O3(ads) → O2(ads) + O(ads) on Ir(111) at an O precoverage of 9.7 nm⁻², simulation cell of 1.03 nm² in the surface plane by rev-vdW-DF2 (remark: this method missed its lab check on clean surfaces' barriers; the layer rearranges into a higher form than its reference, and a lower one may exist; the search may have missed a lower arrangement of the layer; the barrier may be too low, as DFT didn't follow the whole path) → activation energy of the reverse reaction from the separately adsorbed products 1.08 eV, transition-state energy relative to the gas-phase reactant -1.57 eV
a-In–Ga–Zn–O with cation ratio In:Ga:Zn = 3:1:2, In atom (bonded to 5 O at 2.08 to 2.27 Å), non-defective cell, melt-quench realization 7 by HSE06 on r²SCAN geometries (remark: such values missed their lab check, which had only other elements; a learned potential made the glass) → QCC C_Q for In-115 -215 MHz
gas-phase dissociative electron attachment e⁻ + MoCpBr2 → MoBr2 + Cp⁻ by r²SCAN-D4//ωB97X-D3(BJ) (remark: not checked against measurements) → thermodynamic threshold energy at 0 K 2.02 eV
vacancy-compensated Mg-doped Pca2₁ ZrO2, Mg on 3.12% of cation sites and vacancies on 1.56% of O sites, single-domain (001) epitaxial film at -2% in-plane biaxial strain, single Zr31MgO63 SQS, 1 ∥ long axis, 3 ∥ polarization defined relative to the fluorite phase by GGA-PBEsol (remark: not checked against measurements) → piezoelectric coefficient e31 -0.47 C/m², piezoelectric coefficient e32 -1.83 C/m², piezoelectric coefficient e15 -0.02 C/m², piezoelectric coefficient e24 0.90 C/m²
α-TeO2 in P41212, Ru on Te's site by HSE06 hybrid DFT (remark: this charge state isn't settled) → closest ruthenium–oxygen distance, charge state -4 2.02 angstrom, Ru dopant offset from the lattice site at q = -4 0.20 angstrom
HZO in No. 4, N-on-O substitution, chemically ordered alloy, host site 2a with 2 Zr/1 Hf/1 O coordination, d_avg = 2.21 Å by r2SCAN meta-GGA → unpaired-electron count n_unp at a net charge of -1 0.0, N local moment for q = +4 (PAW sphere) 0.38 Bohr magnetons, N local moment for q = +2 (PAW sphere) 0.52 Bohr magnetons, N local moment for q = 0 (PAW sphere) 0.54 Bohr magnetons
tantalum nitride in No. 189, chlorine trapped by the nitrogen vacancy by PBEsol on rescaled r²SCAN geometries (remark: not checked against measurements; the small cell strains the interstitial, raising its energy) → log₁₀ cv for 50% Cl trapping at 100 °C (cv in vacancies per host atom) -47.1, log₁₀ cv for 50% Cl trapping at 400 °C (cv in vacancies per host atom) -25.9, log₁₀ cv for 50% Cl trapping at 800 °C (cv in vacancies per host atom) -16.1
dissociative electron attachment to gas-phase Sn(O)H yielding SnO⁻ + H by r²SCAN-D4//ωB97X-D3(BJ) (remark: not checked against measurements) → thermodynamic threshold energy at 0 K 0.17 eV
nickel monosilicide in No. 62, H interstitial migration by RPBE on rescaled r²SCAN geometries (remark: not checked against measurements) → migration energy Em along [010] excluding zero-point energy 0.29 eV, activation energy for migration parallel to [010] including r2SCAN zero-point energy 0.30 eV
gaseous InBr3(thf)⁺, doublet, cation of: tribromo(tetrahydrofuran)indium by ωB97X-D3(BJ) → maximum Br–In–O valence angle 108 °
gaseous WS2⁻, anion of: tungsten disulfide by ωB97M-V//ωB97X-D3(BJ) → ground-state multiplicity 4
oxygen vacancy in amorphous InGaZnO4 (cooling rate 3 K/ps), mean over 4 sites with 1 In + 1 Ga + 1 Zn around the O site, Fermi level at the conduction band minimum, against ½O2 by HSE06 hybrid DFT (remark: a learned potential made the glass; not checked against measurements) → formation energy of the defect in the +2 charge state 4.13 eV
aqueous-phase scission of the Si-O linkage by H2F3⁻ in the Si(CH3)3-OSiH3 cluster representing an organosilicate low-κ dielectric, 1 M etchant, +3 explicit H2O, direct reaction, no adduct formed by ωB97M-V/SMD//B3LYP-D4 (remark: this method missed its lab check) → relative electronic energy of the pre-reactive complex (separated reactants set to zero) -28.6 kJ/mol, electronic energy of the transition state relative to the separated reactants (Si-F forms, Si-O breaks and 2 H transfers) 21.6 kJ/mol, electronic energy of the product complex relative to the isolated reactants -39.2 kJ/mol
gas-phase dissociation Ir(PMe3) → Ir + PMe3 by PBE0-D3(BJ)//ωB97X-D3(BJ) (remark: not checked against measurements; includes a large, rough spin-orbit shift) → bond dissociation energy (BDE) at 0 K 2.73 eV
SiH3SiH on the Si-terminated (111) surface of CoSi2 by optB88-vdW//rev-vdW-DF2 (remark: the same calculation in rev-vdW-DF2 missed its lab check) → energy of formation from SiH4(g) and H2(g) -0.81 eV
(110)-oriented rock-salt SrO/BaO superlattice, 1 and 1 cation planes in turn, stress-free, space group P4mm, pseudocubic axes a ≤ b, single domain at 0 K and fixed strain by GGA-PBEsol (remark: not checked against measurements; functionals disagree on how polar it is; the cell is polar, so this may be a frozen ferroelectric's response) → average static permittivity ⟨εs⟩ 40.1, static dielectric constant perpendicular to the layers 48.0, static dielectric constant ε0 in the a direction 48.0, b-axis static dielectric constant 48.0, c-axis static κ 24.2